crystal & case & method & remark & result \\
\hline
*SiHF$_{2}$ → *SiHF + *F over Ru(0001) & - & rev-vdW-DF2 & this method missed its lab check; further bonds break past the saddle & activation barrier relative to the adsorbed reactant 1.12 eV \\
cyclo[CCCH(O)CHCHCH]* + * → cyclo[CCCCH(O)CHCH]* + H* over Mo(321) & - & r2SCAN+rVV10//rev-vdW-DF2 & the same calculation in rev-vdW-DF2 missed its lab check & activation barrier relative to the adsorbed reactant 0.98 eV \\
elementary step SiF$_{3}$N(CH$_{3}$)$_{2}$* + * → N(CH$_{3}$)$_{2}$* + SiF$_{3}$* on Si-terminated CoSi$_{2}$(111) & - & r2SCAN+rVV10//rev-vdW-DF2 & the same calculation in rev-vdW-DF2 missed its lab check; only an estimate, as no saddle converged & activation barrier relative to the adsorbed reactant 0.95 eV; transition-state energy referenced to the vapor-phase reactant 0.33 eV \\
COH* → OH* + C* on O-precovered Rh(111) (6.0 O/nm²) & lateral cell area: 1.01 nm² & RPBE//rev-vdW-DF2 & - & activation barrier relative to the adsorbed reactant 2.11 eV; activation barrier for the back reaction starting from separately adsorbed products 0.81 eV; ΔΔE_TS (covered − clean, each vs. gas phase) 0.54 eV \\
the reaction CHCH2OH* → CCH2OH* + H* on Ir(111) & - & rev-vdW-DF2 & this method missed its lab check & activation barrier relative to the adsorbed reactant 0.35 eV \\